crystal  space group  case  method  remark  result
baddeleyite-type hafnium(IV) oxide  -  Sc–Lu complex (Sc(Hf)–Lu(Hf)), charge -1, spin 1/2, about C1 symmetry, nucleus: O with 3 Hf at 2.04 to 2.19 Å, 2.71 Å from the atom with the most spin  DD-PBE0 on HSE06 geometries  this charge is never the stable one  ¹⁷O isotropic hyperfine coupling constant -10.6 MHz; A_dip(¹⁷O) (A∥ = A_iso + 2A_dip) -9.31 MHz; Voronoi spin population of the atom 0.053 electrons
corundum (aluminum(III) oxide)  -  vacancy–Y complex (V(Al)–Y(Al)), charge 0, spin 1/2, about C1 symmetry, nucleus: O with 4 Al at 1.84 to 2.01 Å, 2.51 Å from the atom with the most spin  DD-PBE0 on HSE06 geometries  a lower, rearranged state exists  ¹⁷O isotropic hyperfine coupling constant -15.1 MHz; A_dip(¹⁷O) (A∥ = A_iso + 2A_dip) -13.8 MHz; ¹⁷O quadrupolar coupling constant CQ 1.18 MHz; Voronoi spin population of the atom 0.075 electrons
hafnium zirconate (HfZrO4)  Pc  Sc–Sc complex (Sc(Hf)–Sc(Hf)), polar orthorhombic phase, Hf and Zr in alternate (001) planes, charge -1, spin 1/2, about C1 symmetry, nucleus: O with 1 Hf at 2.02 Å, 1 Zr at 2.12 Å and 1 Sc at 2.16 Å, 2.68 Å from the atom with the most spin  PBEsol on HSE06 geometries  this charge is never the stable one  ¹⁷O isotropic hyperfine coupling constant -5.29 MHz; A_dip(¹⁷O) (A∥ = A_iso + 2A_dip) -13.5 MHz; Voronoi spin population of the atom 0.087 electrons
monoclinic zirconium(IV) oxide  -  O–Hf complex (O(i)–Hf(Zr)), charge -1, spin 1/2, about C1 symmetry, nucleus: O with 2 O at 2.04 to 2.33 Å and 3 Zr at 2.11 to 2.35 Å, part of the defect and with the most spin  PBEsol on HSE06 geometries  this charge is never the stable one  ¹⁷O isotropic hyperfine coupling constant -36.2 MHz; A_dip(¹⁷O) (A∥ = A_iso + 2A_dip) -83.8 MHz; ¹⁷O quadrupolar coupling constant CQ -6.99 MHz; Voronoi spin population of the atom 0.532 electrons